Simulation summary

According to r2SCAN, RbLiCdSeS (C2221) has a harmonic mean of the directional hole effective masses of 0.780 m₀, a highest Γ-point phonon frequency of the simulation cell of 352.8 1/cm and an energy of mixing ΔE_mix (reference states: RbLiCdS2 and RbLiCdSe2, both in space group I-4m2) of 2.712 meV per atom. According to PBEsol, CsPbAlCl6 (P312) (remark: doubtful) has a harmonic mean of the directional hole effective masses of 5.318 m₀. At the TASK level, NaIrS2 (P-3m1) shows a harmonic mean of the directional hole effective masses of 0.885 m₀. At the PBEsol level, RaMg2TeS2 (Immm) (remark: doubtful) shows a harmonic mean of the directional hole effective masses of 0.397 m₀. At the LDA level, MgAgCl3 (R-3) (remark: doubtful) shows a harmonic mean of the directional hole effective masses of 1.716 m₀. According to SCAN, CsY2TlS4 (P-6m2) (remark: doubtful: the cell isn't fully relaxed) has a harmonic mean of the directional hole effective masses of 0.829 m₀. At the OFR2 level, ordered BeSe0.5Te0.5 (I-42d) shows a harmonic mean of the directional hole effective masses of 0.423 m₀. At the PBEsol level, Ba2Ca2O2SeTe (P3m1) shows a harmonic mean of the directional hole effective masses of 0.812 m₀, a shear modulus (VRH average) of 17.01 GPa, a Young's modulus (Voigt–Reuss–Hill average) of 45.20 GPa, a second-order elastic constant C11 of 62.49 GPa and a second-order elastic constant C12 of 34.03 GPa.